Task: estimate the transition-state theory on r2SCAN+rVV10 result for the reaction CH3* + H* → CH4(g) (recombinative desorption) at two top atoms that face each other across a trough (Ge-CH3 and Ge-H) on H-covered Ge(110) surface, apart from the reacting sites (1.36 nm² slab cell) (remark: this method missed its lab check on barriers; a state with two lone dangling bonds may have a lower, spin-polarized form).
Answer: lg(k/s⁻¹), path start → TS, at 300 °C -5.2, lg(k/s⁻¹), path start → TS, at 400 °C -2.4 and lg(k/s⁻¹), path start → TS, at 500 °C -0.4

Q: What does transition-state theory on rev-vdW-DF2//r2SCAN+rVV10 give for the reaction Ga-O-H* + SiH3(NiPr2) → Ga-O-SiH3* + HNiPr2 (next cycle's ligand exchange; following O-H* + GaMe3 → O-GaMe2* + CH4 and then O-GaMe2* + H2O → O-GaMe(OH)* + CH4 and then O-GaMe(OH)* + H2O → O-Ga(OH)2* + CH4; the grafted Ga is bonded to one O and one OH of the surface) on α-cristobalite SiO2(101) with 4.9 single silanols per nm² (1.63 nm² cell) (remark: r2SCAN+rVV10 missed its lab check on barriers; a barrierless path may exist; the reference surface relaxed to a lower form; the starting fragment isn't quite the equation's)?
A: The base-10 logarithm of the rate constant (in s⁻¹) for surmounting the barrier from an intermediate at 100 °C is 1.8, the base-10 logarithm of the rate constant (in s⁻¹) for surmounting the barrier from an intermediate at 200 °C is 3.9, the base-10 logarithm of the rate constant (in s⁻¹) for surmounting the barrier from an intermediate at 300 °C is 5.3 and the base-10 logarithm of the rate constant (in s⁻¹) for surmounting the barrier from an intermediate at 400 °C is 6.3.

Task: estimate the transition-state theory on rev-vdW-DF2//r2SCAN+rVV10 result for the etch step (*Si)2(*SiH)SiH + H2O(g) + H2O(g) → (*Si)2SiH(OH) + *SiH2 + H2O(g) (H2O breaking the Si-Si dimer bond, with a second H2O as the proton's relay) on Si(100)-(2×1), with one H on each dimer atom (1.18 nm² cell) (remark: r2SCAN+rVV10 missed its lab check on barriers).
Answer: base-10 logarithm of the forward rate constant in s⁻¹ at 25 °C, with the adsorbed state as the initial state -7.7, base-10 logarithm of the forward rate constant in s⁻¹ at 250 °C, with the adsorbed state as the initial state 0.1 and base-10 logarithm of the forward rate constant in s⁻¹ at 600 °C, with the adsorbed state as the initial state 4.1

Task: estimate the transition-state theory on HSE06-D3(BJ)//r2SCAN+rVV10 result for the reaction AsH* → As* + H* (decomposition of an adsorbed fragment; the group's H moves to a surface Ge atom that is bonded to its site) bridging neighbouring atoms of two dimers in one row (Ge and Ge) on otherwise bare Si(001) 2×1 surface whose outermost layer is Ge (periodic cell with a 2.36 nm² cross section) (remark: r2SCAN+rVV10 missed its lab check on barriers).
Answer: log_10 of the elementary rate constant k in s⁻¹ for passage over the barrier at T = 400 °C 4.7, log_10 of the elementary rate constant k in s⁻¹ for passage over the barrier at T = 600 °C 6.6, log_10 of the elementary rate constant k in s⁻¹ for passage over the barrier at T = 800 °C 7.7 and log_10 of the elementary rate constant k in s⁻¹ for passage over the barrier at T = 1000 °C 8.5

Q: What does transition-state theory on HSE06-D3(BJ)//r2SCAN+rVV10 with a ωB97M-V cluster correction give for the etch step (*N)2(*NH)Si(OCH3) + HF(g) → (*N)2(*NH)SiF + CH3OH(g) (HF replacing OCH3) on (0001) surface of β-Si3N4 terminated by NH2 (6.0 nm⁻²) and NH (6.0 nm⁻²) (periodic slab with a lateral area of 1.50 nm²) (remark: r2SCAN+rVV10 missed its lab check on barriers)?
A: The log10 of the forward rate constant (s⁻¹) at 25 °C, starting from the adsorbed reactant is -24.7, the log10 of the forward rate constant (s⁻¹) at 250 °C, starting from the adsorbed reactant is -9.0 and the log10 of the forward rate constant (s⁻¹) at 600 °C, starting from the adsorbed reactant is -0.7.

Q: What does transition-state theory on r2SCAN+rVV10 give for the reaction O-TaCl4* + H2O → O-TaCl3(OH)* + HCl (co-reactant's ligand exchange; following O-H* + TaCl5 → O-TaCl4* + HCl; the grafted Ta is bonded to one O and two OH of the surface) on hydroxylated α-Al2O3(0001), with 15.3 bridging OH per nm² (periodic cell with a 1.37 nm² cross section) (remark: this method missed its lab check on barriers; a higher saddle may lie on the way; a lower path may exist)?
A: The log_10 k(300 °C) for barrier crossing by the adsorbed reactant (k in s⁻¹) is 4.0 and the log_10 k(400 °C) for barrier crossing by the adsorbed reactant (k in s⁻¹) is 5.1.

Task: estimate the transition-state theory on rev-vdW-DF2//r2SCAN+rVV10 result for the reaction O-Ta(NtBu)(NEt2)2* + H2O → O-Ta(NtBu)(NEt2)(OH)* + HNEt2 (co-reactant's ligand exchange; following O-H* + Ta(NtBu)(NEt2)3 → O-Ta(NtBu)(NEt2)2* + HNEt2; the grafted Ta is bonded to two O of the surface) on hydroxylated monoclinic HfO2(-111), with 2.3 terminal OH and 2.3 bridging OH per nm² (1.31 nm² cell) (remark: r2SCAN+rVV10 missed its lab check on barriers; a higher saddle may lie on the way; the barrier may be largely the molecule's release from another site).
Answer: base-10 logarithm of the rate constant (s⁻¹) at 400 °C, with the adsorbed state as the initial state 6.3

Task: estimate the transition-state theory on r2SCAN+rVV10 result for the reaction O-H* + Zr(NEt2)4 → O-Zr(NEt2)3* + HNEt2 (first ligand exchange) on hydroxylated ZrO2(-111) of the monoclinic phase, with 4.5 bridging OH groups per nm² (periodic cell with a 1.33 nm² cross section) (remark: this method missed its lab check on barriers; a barrierless path may exist).
Answer: log_10 k(100 °C) for barrier crossing by the adsorbed reactant (k in s⁻¹) 11.3, log_10 k(200 °C) for barrier crossing by the adsorbed reactant (k in s⁻¹) 11.6, log_10 k(300 °C) for barrier crossing by the adsorbed reactant (k in s⁻¹) 11.8 and log_10 k(400 °C) for barrier crossing by the adsorbed reactant (k in s⁻¹) 11.9